Relaxed structures from a DFT study of the reaction O-ZnCl* + H2O → O-Zn(OH)* + HCl (co-reactant's ligand exchange; following O-H* + ZnCl2 → O-ZnCl* + HCl; the grafted Zn is bonded to one O and one OH of the surface) on hydroxylated bixbyite In2O3(111), with 3.4 bridging OH per nm²

They can include metastable forms and reference structures, such as a clean host or a free molecule. Learned potentials proposed many of the starting structures, and made any amorphous part.

A slab (H12In48O79Zn), relaxed in r2SCAN+rVV10 with the first 49 atoms held:
140
Lattice="14.3236 0 0 -7.1618 12.4046 0 0 0 27.5" pbc="T T F"
H 4.276 0.312 6.001
H 11.913 3.546 6
H 5.291 8.563 6
H 0.086 6.326 6.257
H -1.729 9.163 6.256
H 1.632 9.319 6.257
O 4.125 0.157 6.938
O 12.12 3.493 6.937
O 5.232 8.755 6.94
O -0.043 6.332 7.211
O 1.694 9.202 7.21
O -1.659 9.272 7.21
O 3.449 5.996 7.621
O -3.697 6.417 7.621
O 0.241 12.394 7.621
O 8.838 3.029 7.812
O 5.363 3.233 7.812
O 7.277 6.14 7.812
O 10.528 0.131 7.859
O 2.008 3.218 7.858
O 8.942 9.053 7.859
In -1.904 5.331 8.169
In 3.492 8.091 8.17
In -1.595 11.385 8.169
In 3.666 1.933 8.328
In 7.031 1.986 8.265
In 10.812 2.209 8.328
In 9.084 5.096 8.264
In 5.364 5.319 8.264
In 7 8.26 8.328
In -0.003 8.269 8.389
In 1.7 5.216 8.525
In -3.497 8.32 8.525
In 1.79 11.269 8.525
In 0.347 2.245 8.673
In -5.394 10.978 8.673
In 5.04 11.583 8.672
O 1.87 0.644 8.817
O 12.826 1.298 8.816
O 6.782 10.46 8.818
O -0.257 4.351 9.133
O 3.517 10.007 9.134
O -3.268 10.448 9.133
O 5.279 0.783 9.196
O 11.002 4.181 9.196
O 5.197 7.437 9.195
O -1.653 7.294 9.305
O 1.667 7.327 9.305
O -0.021 10.185 9.306
O 7.324 2.228 10.339
O 5.448 4.94 10.328
O 8.723 5.185 10.339
O 10.543 1.831 10.55
O 3.471 2.352 10.525
O 7.453 8.204 10.52
O 1.941 4.891 10.686
O -3.9 8.275 10.693
O 1.953 11.653 10.705
O 0.299 2.03 10.839
O -5.55 11.14 10.833
O 5.264 11.648 10.842
In 2.047 0.87 11.174
In 5.385 1.31 11.187
In 12.551 1.351 11.152
In 10.496 4.032 11.209
In 5.567 7.076 11.212
In 6.895 10.179 11.165
In 0.002 4.148 11.307
In -3.579 10.335 11.312
In 3.577 10.332 11.312
In 7.158 4.117 11.368
In 0.265 10.481 11.439
In 8.769 1.183 11.532
In 3.812 4.232 11.465
In 1.781 6.934 11.455
In 8.905 6.976 11.463
In -2.061 7.386 11.46
O -0.29 6.258 11.774
O 1.86 9.034 11.778
O -1.594 9.538 11.788
O -1.926 3.398 11.925
O 5.197 9.044 11.954
O -3.269 12.392 11.953
O 6.849 0.052 12.083
O 10.838 5.915 12.132
O 3.76 6.435 12.128
O 5.593 3.041 12.386
O 8.884 3.258 12.394
O 6.997 6.017 12.372
O 1.619 0.97 13.314
O 12.684 0.969 13.277
O 7.252 10.459 13.268
O 0.271 3.962 13.477
O 3.309 4.089 13.465
O 9.03 7.466 13.464
O -3.879 10.183 13.474
O 3.559 10.677 13.452
O 9.051 0.74 13.642
O 1.487 7.007 13.803
O -1.86 7.62 13.791
O 0.362 10.266 13.899
In -0.337 6.041 13.96
In 2.105 9.11 13.951
In -1.788 9.676 13.967
In -1.675 3.075 14.09
In 5.383 9.464 14.129
In -3.743 12.337 14.111
In 7.116 0.076 14.201
In 7.145 12.36 14.241
In 3.492 6.084 14.332
In 10.653 6.335 14.331
In 10.956 0.184 14.414
In 7.275 6.291 14.449
In 1.874 2.935 14.467
In 8.943 2.949 14.479
In 5.183 3.198 14.455
In 8.752 9.283 14.455
O -1.994 5.068 14.778
O 3.789 8.173 14.768
O -1.859 11.612 14.784
O 7.001 2.132 14.894
O 8.943 5.038 14.886
O 5.453 5.254 14.888
O 3.653 1.841 15.029
O 10.892 2.301 14.954
O 6.919 8.291 15.032
O 5.548 11.373 15.305
O 0.017 1.952 15.397
O -5.46 11.393 15.4
O 2.164 4.801 15.682
O -4.084 8.126 15.681
O 3.081 11.856 16.327
H -0.117 1.964 16.351
H -5.415 11.504 16.356
H 2.277 4.809 16.636
H -4.18 8.004 16.63
H 9.763 0.058 16.898
Zn 4.803 11.215 17.037
O 5.127 10.877 18.764
H 5.96 10.422 18.899
